Computed values

| Formula | Case | Theory | Average length of the bonds undergoing the stretching vibration [angstrom] |
|---|---|---|---|
| low-cristobalite SiO2(101) (single-silanol coverage: 4.9 nm⁻²) | band of the antisymmetric Hf-Cl stretch of Cl bonded to Hf (mixed with the torsion of OH bonded to Si; one mode per cell) at the reacting site before the step O-HfCl3* + H → O-HfCl2* + HCl (earlier: HfCl4 binds at O-H and loses Cl as HCl), slab model with a cell area of 1.6 nm² | rev-vdW-DF2 | 2.372 |